Calculated properties

amorphous ternary oxide containing indium and zinc in a mole ratio of 1 to 3, Zn atom (bonded to 3 O; to 4 O without the defect; 2.78 Å from the defect) at an O vacancy (charge 0; the missing O was bonded to 1 In and 3 Zn; nearest metals Zn at 1.8 Å, Zn at 1.9 Å, In at 2.2 Å, Zn at 2.8 Å and Zn at 3.4 Å) / HSE06 on r2SCAN geometries (remark: such values missed their lab check; a learned potential made the glass) / ⁶⁷Zn NMR quadrupolar coupling parameter C_Q: 54.5 MHz
amorphous Al₂O₃ surface with 7.2 OH nm⁻², etch step HCl(g) → Cl (held as an anion, near the surface but with no covalent bond to it) + H (on 1 OH), with the surface's O-H formed, and O-H parted (HCl splitting its H-Cl bond, starting over Al and O), 1.11 nm^2 surface supercell / r2SCAN+rVV10 (remark: one patch of a glass that a learned potential made; the surface is metastable, as it has a lower form) / ΔZPE_ads (before reaction): 0.06 eV / ΔZPE of reaction (separated reactants → product): 0.14 eV
hexagonal BN, nearest-neighbor Mg_B–C_B pair, at the measured lattice, charge +1, C1 symmetry, local vibrational mode: the only one, mainly a stretch of N-C / r2SCAN meta-GGA (remark: may lie within the host's longitudinal optical band) / wave number within the harmonic approximation: 1582 1/cm / harmonic frequency ω with nitrogen-15 substituted for one nitrogen-14 atom at a distance of 1.31 Å from the defect's carbon: 1569 1/cm
Au (Fm3̄m), vacancy-assisted Cu migration, Au-site substitutional–vacancy pair, vacancy also on the Au site / r2SCAN meta-GGA (remark: not checked against measurements) / migration barrier in all three dimensions: 0.51 eV / highest saddle-point energy for solute jumps, relative to the most stable solute–vacancy pair: 0.51 eV / binding energy of the solute–vacancy pair (positive values mean binding): 0.01 eV
intermetallic RuAl (Pm3̄m), vacancy-assisted K migration, Ru-site substitutional–vacancy pair, vacancy also on the Ru site / r2SCAN meta-GGA (remark: this method missed its lab check; may not be converged with the cell's size; an upper bound) / activation energy for diffusion with a frozen-in vacancy concentration: 1.78 eV
gaseous Ru(C2H4), name: (ethylene)ruthenium / G0W0@ωB97X-D3(BJ)//ωB97X-D3(BJ) (remark: not checked against measurements) / BE of occupied level 1 (levels counted from the highest, degeneracies grouped): 6.7 eV / BE of occupied level 2 (levels counted from the highest, degeneracies grouped): 6.8 eV / BE of occupied level 3 (levels counted from the highest, degeneracies grouped): 7.3 eV / BE of occupied level 4 (levels counted from the highest, degeneracies grouped): 7.7 eV / BE of occupied level 5 (levels counted from the highest, degeneracies grouped): 8.1 eV / BE of occupied level 6 (levels counted from the highest, degeneracies grouped): 8.3 eV
antipolar orthorhombic Pbca ZrO₂ with cation fractions of 6.25% barium and 12.5% niobium, fully relaxed, single Zr₂₆Nb₄Ba₂O₆₄ SQS / DFT-LDA (remark: not checked against measurements) / pseudocubic lattice parameter, shortest axis: 5.015 Å / pseudocubic lattice parameter bpc, with apc ≤ bpc ≤ cpc: 5.058 Å / max(apc, bpc, cpc): 5.237 Å
HfF₄(100) with a single extra HfF₄ formula unit, reaction Hf(CO)* + CO(g) → Hf(CO)2* at the added Hf atom (originally bonded to 6 F), 1.52 nm^2 surface supercell / rev-vdW-DF2//r2SCAN+rVV10 (remark: not checked against measurements) / ligand-uptake reaction energy: -0.28 eV
1T-PtS₂ monolayer, free-standing, with one top-side S point vacancy and one Ca atom / HSE06+rVV10 on r2SCAN+rVV10 geometries (remark: the same calculation in r2SCAN+rVV10 missed its lab check) / E_bind at the most favourable binding site, free-atom reference, positive when bound: 4.53 eV / saddle-point energy for permeation relative to the free atom: -1.50 eV / energy of the most strongly bound site measured from the adatom state on the pristine sheet: -1.65 eV / ΔETS for passing through the sheet (ref. adatom on pristine sheet): 1.38 eV
ZnSe (F-43m) with a substitutional lithium concentration of 1.4×10²¹ cm⁻³ (6.25% of the zinc sublattice), periodic charge-neutral doping, pristine r2SCAN lattice constants, SOC not included / r2SCAN meta-GGA (remark: not checked against measurements) / rms hole–impurity matrix element times supercell volume at momentum transfer 0.78 Å⁻¹, 0.21 eV from the band edge: 29 eV Å³
Zr_Al substitution at the CSL Σ5 (310)[001] symmetric tilt boundary in θ CuAl₂, most energetically favourable site, 1 impurity atom per 0.91 nm² / r2SCAN meta-GGA / solute-to-nearest-Al distance for the Zr solute: 2.82 Å / solute-to-nearest-Cu distance for the Zr solute: 2.96 Å / net Bader charge of the Zr solute: 1.17 e / Voronoi volume of the Zr solute: 18.3 Å^3
amorphous ternary oxide containing indium and zinc in a mole ratio of 1 to 2, O atom (bonded to 1 In and 3 Zn; to 1 In and 4 Zn without the defect; 3.54 Å from the defect) at an O vacancy holding one H (charge +1; as H on metal; the missing O was bonded to 4 Zn; nearest metals Zn at 1.9 Å, Zn at 1.9 Å, Zn at 2.4 Å, Zn at 3.1 Å and Zn at 3.2 Å) / LAK on r2SCAN geometries (remark: such values missed their lab check; a learned potential made the glass) / C_Q (e²qQ/h) of ¹⁷O: -2.20 MHz
initially bare α-MoO₃(010) slab carrying 10.8 adsorbed HF per nm², removal of one surface atom as H2O(g), 1.29 nm^2 surface supercell / r2SCAN+rVV10 (remark: not checked against measurements; a rebuilt layer, which a real surface needn't reach; an upper bound; the slab may be too thin) / E_removal (easiest site found, any ligands from the surface): 0.93 eV
Ge (Fd3̄m), Pt substituting for Ge at the Lomer dislocation, Burgers vector 1/2⟨110⟩, line along ⟨110⟩, glide plane (001), core structure: 5/7 ring, one defect per 16.1 Å of line / r2SCAN meta-GGA (remark: the crystal between the cell's cores is strongly sheared) / shortest interatomic distance from Pt in the bulk crystal (charge state 0): 2.40 Å / Löwdin charge of Pt in the bulk, charge state 0: 0.40 e / relaxation volume Ω_rel in the bulk for charge state 0: -1.4 Å^3
Nb-doped α-Ga₂O₃ (space group R-3c), 1.56% Nb on the Ga sublattice, 6.5×10²⁰ cm⁻³, periodic charge-neutral doping, pristine r2SCAN lattice constants, SOC not included / r2SCAN meta-GGA (remark: not checked against measurements; dopant states pin the Fermi level, so the carrier count is an estimate) / penetration of the Fermi level into the conduction band: 0.369 eV
hexagonal La₂O₃ (P3̄m1), nearest-neighbor Ge_La–Al_La pair, charge -3, at a 4-fold site of O, C1 symmetry, local vibrational mode: the 3rd highest of 4 / RPBE at r2SCAN's lattice (remark: its lab check passed, but had no case like this) / wave number within the harmonic approximation: 645 1/cm
hydroxylated monoclinic (1̄11) HfO₂ with surface densities of 2.3 × 10¹⁴ cm⁻² terminal OH, 2.3 × 10¹⁴ cm⁻² bridging OH and 2.3 × 10¹⁴ cm⁻² H₂O, Mo atom (bonded to 6 F, and to 2 O of the surface) of intact adsorbed MoF6, adsorption density 0.76 nm⁻² / PBEsol ΔSCF on r2SCAN+rVV10 geometries (remark: its lab check passed, but had no case like this; its calibration, in a metal, may not carry over; a bond of the surface opens; less sure, as electrons probably drifted into a level that the hole pulls down; functionals disagree widely; less sure for a transition metal in a compound) / Mo 3d5/2 binding energy (referenced to the vacuum level of the adsorbate-free surface, calibrated to one measured line): 238.75 eV
gaseous SbOF3, name: trifluorooxoantimony / G0W0@ωB97X-D3(BJ)//ωB97X-D3(BJ) (remark: not checked against measurements) / BE of occupied level 8 (levels counted from the highest, degeneracies grouped): 29.6 eV / BE of occupied level 9 (levels counted from the highest, degeneracies grouped): 38.1 eV
unpassivated clean InAs(110) surface, reaction As(CH3)3(g) → As(CH3)2* + CH3* (dissociative adsorption; As(CH3)2 goes to the As atom and CH3 to the In atom) at two bonded surface atoms (bare In and bare As), periodic surface cell, 1.57 nm² / r2SCAN+rVV10 / R(As-As) in the transition-state geometry, new bond: 3.38 Å / TS distance between the C and In atoms that become bonded: 2.25 Å / transition-state interatomic distance of the As–C bond broken in the reaction: 3.05 Å / minimum possible magnitude of the imaginary frequency at the saddle point: 107 1/cm
1L-WS₂ on polar 1L α-In₂Se₃, √7×√7 on 2×2 cells, rotated by 19°, the polar layer strained to fit / r2SCAN+rVV10 (remark: not checked against measurements) / biaxial strain of the α-In2Se3 layer: 4.23 % / magnitude of the electrostatic potential step across a lone α-In2Se3 layer on this lattice: 1.272 V / in-plane biaxial strain of the WS₂ layer: 0.00 %
oxygen vacancy near the interface between a HfO₂/SiO₂ stack and Si₀.₅Ge₀.₅(001) strained to the silicon lattice, 0.3 Å into the Si0.5Ge0.5 from interface 1, the upper (001) face of Si0.5Ge0.5 against SiO2, total charge 0, reaction: Si-Si + HF → Si-F + H-Si / r2SCAN + harmonic transition-state theory (remark: one path at one site in one model; an end point may not be fully relaxed; more than one step, with one saddle converged; the path dips below its start; only H's modes are counted; no tunnelling; not checked against measurements) / forward kinetic isotope effect, kH/kD, at 125 °C: 4.1 / forward kinetic isotope effect, kH/kD, at 400 °C: 2.4
SiH₃N(CH₃)₂* → SiH₂N(CH₃)₂* + H* step on CsCl-type RuSi(110) with Ru/Si termination and a tmm precoverage of 2.1 nm⁻², 0.97 nm² cell, tmm: trimethylenemethane / optB88-vdW//rev-vdW-DF2 (remark: the same calculation in rev-vdW-DF2 missed its lab check on clean surfaces' barriers) / apparent activation energy relative to the gas-phase reactant: -1.42 eV / change in transition-state energy from the clean surface, with both energies relative to the gas: 0.41 eV
hydroxylated bixbyite In2O3(111), with 3.4 bridging OH per nm², C atom (in C9H17N2Zr; bonded to 3 H and N; 0.9 Å above the adsorbate-free surface's top heavy atom) of the adsorbed product of the step O-H* + ZrCp(NMe2)3 → O-Zr(C5H5)(NMe2)2* + HNMe2, coverage 0.56 per nm² / HSE06 ΔSCF on r2SCAN+rVV10 geometries (remark: its lab check passed, but had no case like this; the product may have lower forms) / C 1s binding energy (referenced to the vacuum level of the adsorbate-free surface, calibrated to one measured line): 290.39 eV
undoped tetragonal HfO₂ (P42/nmc) with charge-uncompensated vacancies on 3.12% of O sites, Hf₃₂O₆₂ supercell in its lowest-energy orientation, clamped to the -2% biaxially strained (001) plane of the polar phase / r2SCAN meta-GGA (remark: not checked against measurements; the tetragonal cell has distorted in this method) / max(apc, bpc, cpc): 5.241 Å